Computed values

Fe2P2O7, (010) film, about 12 Å thick, with Sn for the outermost Fe | PBEsol+DMFT | calculated E_gap: 3.49 eV
gallium monoselenide (GaSe), free-standing 2D crystal | r2SCAN meta-GGA | electron affinity χ: 3.59 eV
Ba4ZnHgAsP3 (space group P1) | GGA-PBEsol | hole conductivity effective mass (directional harmonic mean): 0.254 m_0 | ΔH_mix relative to Ba4Hg2AsP3 (P1) and Ba4Zn2AsP3 (P1): 3.031 meV atom⁻¹
tetragonal In2GaP2As (space group I-4m2) | HSE06 hybrid DFT | calculated Eg (direct): 1.189 eV
triclinic MgGaAlSe3Te (space group P1) | PBEsol+D3(BJ) | E_f: -0.72 eV/atom
Sr6SnGeO2 (space group Imm2) | LDA (VWN) (remark: doubtful: it includes the strain energy of another functional's geometry) | ΔH_mix relative to Sr3GeO (Imma) and Sr3SnO (Imma): 7.073 meV atom⁻¹
SrIrBN (space group P4/nmm), (100) surface, 13.1 Å film | MACE-MPA-0 (machine-learned potential) | surface formation energy: 1.43 J m⁻²
monoclinic BaLaNiBiO6 (space group Cm), Mo dopant on a Bi site, 1-in-4 replacement | r2SCAN meta-GGA (remark: doubtful: the moment doesn't fit the electron count, so bands are partly filled on this k-mesh) | total spin magnetic moment of the cell: 3.296 μ_B | largest atomic spin magnetic moment: 1.580 μ_B
monoclinic Ga5Al2P4Sb3 (space group Cm), S dopant on a Sb site (site 2 of 3), 1-in-9 replacement | r²SCAN+D3(BJ)-ATM (remark: doubtful) | substitution energy E_sub: -0.57 eV
MgZrCo4 (space group F-43m), Al substituting for Mg, 1 in 4 | r2SCAN meta-GGA | unit cell dimension a: 6.851 angstrom | mean distance between the dopant and its 16 nearest neighbours: 2.848 angstrom | atomic volume change ΔΩ/Ω0: -0.832 %
monoclinic MgAu8Al2 (space group C2/m) | EAM (force field) | B0: 129 GPa
orthorhombic Ta3Pd(100) surface (space group Cmmm), t_film = 3.4 Å | HSE12s | N(E) within ~0.2 eV of EF: 0.828 states/eV per atom
hexagonal LaZnSi(11-20) surface (space group P-6m2), t_film = 23.0 Å | HSE06 hybrid DFT | calculated E_gap: 0.00 eV
monoclinic InSb2S4F (space group C2/m) | r²SCAN+D3(BJ) | volume: 22.7 Å3/atom
monoclinic silicon(IV) oxide (SiO2) (space group C2/m), H dopant on an O site (site 4 of 8), 1-in-24 replacement | MACE-MPA-0 (machine-learned potential) | substitution energy E_sub: 5.46 eV
LaY3Lu4O12 (space group Pm) | GGA-PBEsol | median optical transition energy: 8.266 eV | ΔH_mix relative to LaLuO3 (Pnma) and YLuO3 (Pnma): 5.545 meV atom⁻¹